{"compound": "tetragonal Sn3V", "space_group": "I4/mmm", "method": "PBEsol", "min. optical phonon freq. at Γ (imag. as negative) [cm-1]": 50.67}
{"compound": "tetragonal Ir5V", "space_group": "P4/mmm", "system": "on the lattice of VPt5", "method": "HSE06", "min. optical phonon freq. at Γ (imag. as negative) [cm-1]": 54.50}
{"compound": "GaAl4NAs4", "space_group": "Imm2", "system": "at 6 GPa", "method": "PET-OMAD-S (machine-learned potential)", "min. optical phonon freq. at Γ (imag. as negative) [cm-1]": 56.70}
{"compound": "trigonal HgLaNaBr6", "space_group": "P312", "system": "at 1 GPa", "method": "SevenNet-0 (machine-learned potential)", "min. optical phonon freq. at Γ (imag. as negative) [cm-1]": 28.56}
{"compound": "cubic In4PBi3", "space_group": "P-43m", "system": "on the lattice of In4AsBi3", "method": "optB88-vdW", "min. optical phonon freq. at Γ (imag. as negative) [cm-1]": 18.98}
{"compound": "trigonal ordered Sn0.5Ge0.5Pb2", "space_group": "P3m1", "method": "PET-OMAD-S (machine-learned potential)", "min. optical phonon freq. at Γ (imag. as negative) [cm-1]": 13.07}
{"compound": "trigonal Ga4In2PSb5", "space_group": "P3m1", "method": "r2SCAN", "min. optical phonon freq. at Γ (imag. as negative) [cm-1]": 27.63}
{"compound": "monoclinic AuLaS2", "space_group": "P2_1/m", "system": "+3.6% uniaxial strain along [100], other dimensions held", "method": "PBEsol", "min. optical phonon freq. at Γ (imag. as negative) [cm-1]": 19.91, "average electronic part of the relative permittivity": 6.195, "isotropically averaged refractive index n(λ → ∞)": 2.489}
{"compound": "orthorhombic W2VNb", "space_group": "Cmmm", "method": "PBEsol", "min. optical phonon freq. at Γ (imag. as negative) [cm-1]": 87.00, "electron-phonon interaction constant lambda": 0.334, "electronic mean free path ℓ at room temperature [nm]": 11.12}
{"compound": "monoclinic Ga2Fr2Sb2O", "space_group": "C2/m", "method": "PET-MAD-S 1.6 (machine-learned potential)", "min. optical phonon freq. at Γ (imag. as negative) [cm-1]": 35.27}
{"compound": "rhombohedral NbLu2NaO6", "space_group": "R3", "method": "HSE03+SOC", "min. optical phonon freq. at Γ (imag. as negative) [cm-1]": 104.7}
{"compound": "trigonal ZnAuLaAs2", "space_group": "P3m1", "method": "HSE06", "min. optical phonon freq. at Γ (imag. as negative) [cm-1]": 45.93}